Calculated properties

gas-phase dissociative electron attachment e⁻ + CrO2(NMe2)2 → CrO(NMe2)2⁻ + O by PBE0-D3(BJ)//ωB97X-D3(BJ) (remark: not checked against measurements; the double hybrid and the other functionals disagree) => thermochemical threshold Eth(0 K) 3.41 eV
the gas-phase dissociative electron attachment e⁻ + AlCl2(hmds) → AlCl(hmds) + Cl⁻, hmds: bis(trimethylsilyl)amido by PBE0-D3(BJ)//ωB97X-D3(BJ) (remark: not checked against measurements) => thermochemical threshold Eth(0 K) 1.53 eV
the gas-phase ion-pair formation e⁻ + Co(CO)(NO)(py) → Co(NO)(py)⁻ (rearranged) + CO⁺ + e⁻, py: pyridine by r2SCAN-D4//ωB97X-D3(BJ) (remark: not checked against measurements) => thermochemical threshold Eth(0 K) 14.62 eV
gas-phase dissociative electron attachment e⁻ + Se(NH2)(NEt2) → Se(NH2)⁻ + NEt2 by B2GP-PLYP-D3(BJ)//ωB97X-D3(BJ) (remark: not checked against measurements) => thermochemical threshold Eth(0 K) 0.62 eV
gas-phase dissociative electron attachment e⁻ + SeH(OSiMe3) → Se(OSiMe3) + H⁻ by ωB97M-V//ωB97X-D3(BJ) (remark: not checked against measurements) => thermochemical threshold Eth(0 K) 2.17 eV
the gas-phase dissociative electron attachment e⁻ + GeHEt3 → GeHEt2 + C2H5⁻ by CCSD(T)//ωB97X-D3(BJ) (remark: not checked against measurements) => thermochemical threshold Eth(0 K) 3.52 eV
the gas-phase ion-pair formation e⁻ + Mo(CO)3(NH3) → Mo(CO)3⁻ + NH3⁺ + e⁻ by CCSD(T)//ωB97X-D3(BJ) (remark: not checked against measurements) => thermochemical threshold Eth(0 K) 10.11 eV
gas-phase dissociative electron attachment e⁻ + Sn(allyl)Me3 → SnMe3⁻ + allyl by CCSD(T)//ωB97X-D3(BJ) (remark: not checked against measurements) => thermochemical threshold Eth(0 K) 0.80 eV
gas-phase dissociative electron attachment e⁻ + VCpF → VF⁻ + Cp by r2SCAN-D4//ωB97X-D3(BJ) (remark: not checked against measurements) => thermochemical threshold Eth(0 K) 3.80 eV
the gas-phase dissociative ionization e⁻ + CoCl2(thf) → CoCl(thf)⁺ + Cl + 2 e⁻, thf: tetrahydrofuran by PBE0-D3(BJ)//ωB97X-D3(BJ) (remark: not checked against measurements) => thermochemical threshold Eth(0 K) 10.67 eV
gas-phase dissociative ionization e⁻ + HfCl2(OMe)2 → HfCl2(OMe)⁺ + OCH3 + 2 e⁻ by CCSD(T)//ωB97X-D3(BJ) (remark: not checked against measurements) => thermochemical threshold Eth(0 K) 12.48 eV
gas-phase dissociative ionization e⁻ + Fe(C4H6)(CO) → Fe(CO)⁺ + 1,3-C4H6 + 2 e⁻, ligand: butadiene by CCSD(T)//ωB97X-D3(BJ) (remark: not checked against measurements; a large triples correction) => thermochemical threshold Eth(0 K) 9.32 eV
gas-phase ion-pair formation e⁻ + GaCl(NMe2) → GaCl⁻ + NMe2⁺ (rearranged) + e⁻ by PBE0-D3(BJ)//ωB97X-D3(BJ) (remark: not checked against measurements) => thermochemical threshold Eth(0 K) 6.43 eV
gas-phase dissociative ionization e⁻ + ScCl2(OSiMe3) → ScCl2 + OSiMe3⁺ (rearranged) + 2 e⁻ by B2GP-PLYP-D3(BJ)//ωB97X-D3(BJ) (remark: not checked against measurements) => thermochemical threshold Eth(0 K) 12.01 eV
gas-phase ion-pair formation e⁻ + Mg(NH2)(NEt2) → Mg(NEt2)⁺ (rearranged) + NH2⁻ + e⁻ by CCSD(T)//ωB97X-D3(BJ) (remark: not checked against measurements) => thermochemical threshold Eth(0 K) 9.49 eV
the gas-phase ion-pair formation e⁻ + ZrF4(NH3) → ZrF3(NH3)⁺ + F⁻ + e⁻ by CCSD(T)//ωB97X-D3(BJ) (remark: not checked against measurements) => thermochemical threshold Eth(0 K) 9.48 eV